* CrB-type NbB [Cmcm], (111) surface: r²SCAN+rVV10 E_surf 3.5 J m-2